crystal; space group; theory; ΔEf [eV atom⁻¹]
TlRbGeCl5Br; Imm2, No. 44; DFT (PBEsol); -1.2
In3ZnPSe4; P1, No. 1; PET-MAD-S 1.6 (machine-learned potential); -0.7
LaScIn; P4/nmm; r²SCAN+SOC; -0.5
PdZrGe; P-6m2, No. 187; DFT (PBEsol); -0.9